1. Sc3Mg [P4/mmm]: DFT (r2SCAN) volume scaling exponent of the magnetic moment 0.28, bulk modulus 52.2 GPa
2. AuTiF6 [P-1]: r2SCAN+U+rVV10 45 component of the elastic stiffness tensor in Voigt notation 1.6 GPa, 46 component of the elastic stiffness tensor in Voigt notation 9.7 GPa, 56 component of the elastic stiffness tensor in Voigt notation 13.7 GPa
3. La4Cd3In [R-3m]: DFT (r2SCAN) shortest La–Cd bond length 3.38 Å, shortest La–In bond length 3.42 Å
4. SrCa2GeN [P4/mmm]: DFT (r2SCAN) 11 component of the elastic stiffness tensor in Voigt notation 104 GPa, 12 component of the elastic stiffness tensor in Voigt notation 47.0 GPa, 13 component of the elastic stiffness tensor in Voigt notation 22.1 GPa, 33 component of the elastic stiffness tensor in Voigt notation 103 GPa, 44 component of the elastic stiffness tensor in Voigt notation 36.9 GPa, 66 component of the elastic stiffness tensor in Voigt notation 47.9 GPa
5. Ba2Mg4GaGe3 [P-4m2]: DFT (r2SCAN) ⟨ε_2^inter⟩ (800–2500 nm) 16
6. YbRuIrGe2 [I-4m2]: DFT (r2SCAN) g(E_F) 0.79 per eV per atom
7. TaFeCo [Imma]: DFT (r2SCAN) absorptive part of the interband relative permittivity at 3 eV 18, absorptive part of the interband relative permittivity at 5 eV 9.5
8. Rb2K3NaI6 [C2/m]: r2SCAN+rVV10 electron occupation of the 4p subshell per rubidium atom 6.0, Rb 4p-band center vs. VBM (occupied states) -9.36 eV, electron occupation of the 3p subshell per potassium atom 6.0, K 3p-band center vs. VBM (occupied states) -12.34 eV, electron occupation of the 5p subshell per iodine atom 5.7, I 5p-band center vs. VBM (occupied states) -0.61 eV